Calculated properties

crystal, symmetry, case, method, remark, result
Cs4K2Rb2SeS3, Fmm2, -, DFT-HSE06, -, "highest Γ-point phonon frequency of the simulation cell 165.2 cm-1; E_mix (ref. Cs2KRbS2 and Cs2KRbSe2, both P-4m2) 1.757 meV per atom"
LiCu3TiTe4, P-43m, -, DFT-PBEsol, -, hole eff. mass (directional harmonic avg.) 0.409 m_e; G_Hill 15.19 GPa; Hill-averaged Young's modulus 40.92 GPa; stiffness matrix element C11 66.97 GPa; stiffness matrix element C12 33.16 GPa
L12 Pt3Sn, Pm-3m, +2% isotropic strain within the (001) plane, DFT-r2SCAN, -, density of states N(E) averaged over approximately E_F ± 0.2 eV 0.262 states/eV per atom; average Fermi velocity 3.545 10⁵ m/s; strain energy 9.090 meV per atom; average in-plane stress (tensile positive) 4.279 GPa
WNi3, P6_3/mmc, -, DFT-HSE06, -, E_form 0.14 eV atom⁻¹
HfTi2GeC4, P3m1, cell parameters taken from HfTi2SiC4, HISS+SOC, -, calculated VBM–CBM gap 1.65 eV
In2Al4N3As3, P3m1, cell parameters taken from Ga2Al4N3As3, DFT-PBEsol, without LO-TO splitting, maximum zone-center phonon frequency (no LO-TO splitting) 760 cm-1
CuAu-ordered GaAlN2, P-4m2, at 12 GPa, DFT-PBEsol, without LO-TO splitting, maximum zone-center phonon frequency (no LO-TO splitting) 734 cm-1
Hf3W2, R-3m, -, DFT-HSE06, -, V/N 19.5 Å³ per atom
CaAgAuIn, F-43m, -, DFT-PBEsol, -, "density of states N(E) averaged over approximately E_F ± 0.4 eV 0.389 states/eV per atom; highest Γ-point phonon frequency of the simulation cell 205.5 cm-1; E_mix (ref. CaAg2In and CaAu2In, both Fm-3m) -9.004 meV per atom"
V5Mo2, I4/mmm, -, DFT-PBEsol, -, V/N 13.6 Å³ per atom
LaPd4Pt, Cmmm, -, DFT-HSE06, -, V/N 18.5 Å³ per atom
TaNb2Os3Rh6, C2/m, -, optPBE-vdW, -, V/N 15.0 Å³ per atom
Mg4IrCu, I422, -, PET-OMat-S (machine-learned potential), -, E_form -0.27 eV atom⁻¹
ZrSnO4, I4_1md, -, DFT-PBEsol, -, bulk modulus K 199 GPa
AgHg2GaTe4, I-42m, -1.2% isotropic strain within the (001) plane, PBEsol+D3, -, V/N 30.8 Å³ per atom
SnCl3Br, Pmn2_1, at a pressure of 1.5 GPa, HSE06+D3, -, V/N 30.3 Å³ per atom
Zr4CuGa, I422, -, SCAN, doubtful: it includes the strain energy of another functional's geometry, E_form -0.36 eV atom⁻¹
GeSi7, Amm2, -, DFT-PBEsol, without LO-TO splitting, maximum zone-center phonon frequency (no LO-TO splitting) 500 cm-1
Gd3Sc3TeO12, R3, -, MACE-MPA-0 (machine-learned potential), -, "G_Hill 63.43 GPa; Hill-averaged Young's modulus 164.4 GPa; highest Γ-point phonon frequency of the simulation cell 663.2 cm-1; E_mix (ref. Gd6TeO12 and Sc6TeO12, both R-3) 21.84 meV per atom; ν_H 0.296; longitudinal wave speed c_L in a polycrystal 5.953 km/s"
Ti4AlBi, C2/m, -, HISS, -, V/N 17.5 Å³ per atom
C40 VSi2, P6222, -, DFT-r2SCAN, -, density of states N(E) averaged over approximately E_F ± 0.4 eV 0.442 states/eV per atom; highest Γ-point phonon frequency of the simulation cell 428.4 cm-1
ZnHg4S4Te, I-4, -, LC-ωPBE, -, V/N 24.9 Å³ per atom
GeClI, Pnma, -, PBE0-1/3, -, calculated direct band gap 4.422 eV
MgZr2C, R3m, -, vdW-DF2, doubtful: it includes the strain energy of another functional's geometry, E_form -0.48 eV atom⁻¹